First-principles data

According to r²SCAN+rVV10, a 4-layer MoSe2 structure ordered AbA, BaB, AbA, BaB from bottom to top (stacking order: bottom → top, anions: uppercase) has a lattice constant (fixed at the monolayer value) of 3.302 Å.
According to DFT (LDA), a 5-layer stack of MoS2 in AbA BcB CaC AcA CbC stacking (sites lettered from the bottom, anions in capitals) (remark: not checked against measurements) has a lattice constant (fixed at the monolayer value) of 3.120 Å, an electrostatic potential jump from the vacuum below to the vacuum above of -250.4 mV and an out-of-plane polarization P_2D (positive upward) of -2.217 pC/m.
At the rev-vdW-DF2 level, parallel-stacked 4-layer WSe2 with an AbA BcB AbA BcB sequence (stacking order: bottom → top, anions: uppercase) (remark: not checked against measurements) shows a lattice constant (fixed at the monolayer value) of 3.299 Å, an interlayer binding energy per interface of 22.44 meV/Å^2, an electrostatic potential jump from the vacuum below to the vacuum above of -53.5 mV and an out-of-plane polarization P_2D (positive upward) of -0.474 pC/m.